Simulation summary

* Ga at the Σ13 (510)[001] symmetric tilt grain boundary in bcc Mo, area per solute atom of 0.76 nm²: DFT-r2SCAN (remark: not checked against measurements) surface binding energy of the solute relative to a substitutional site in bulk Mo, negative for binding, at the most stable site on either fracture surface -1.84 eV